DFT results

Formula	Case	Functional	Remark	Result
an isolated pair of neutral S and I atoms	lowest electronic state found, the interaction energy over the bare nuclei's repulsion	scalar-relativistic r2SCAN	not checked against measurements	screening function χ at an internuclear separation of 0.25 Å 0.182; screening function χ at an internuclear separation of 0.3 Å 0.145; screening function χ at an internuclear separation of 0.35 Å 0.115; screening function χ at an internuclear separation of 0.4 Å 0.0926; screening function χ at an internuclear separation of 0.45 Å 0.0757; screening function χ at an internuclear separation of 0.5 Å 0.0631
wurtzite Al0.83Sc0.17N with Gd on 4.17% of the cation sites	stress-free, one quasi-random Al38Sc8Gd2N48 cell, lowest unconstrained path found for polarization reversal in 48 formula units	HSE06 on r2SCAN+rVV10 geometries	4f levels left out	calculated energy gap (at the transition state) 4.34 eV